Computed values

compound, symmetry, case, functional, lattice constant a [Å], lattice constant c [Å], density [g/cm³], mean distance to the nearest neighbour [Å], shortest distance from La to its first shell of neighbours [Å], longest distance from La to its first shell of neighbours [Å]
Pd₄Pt₂La₂B, "I4/mmm, tetragonal", "biaxial ε∥ = +2%, (001) plane", DFT (r2SCAN), 6.190, 8.366, 11.44, 2.383, 3.029, 3.095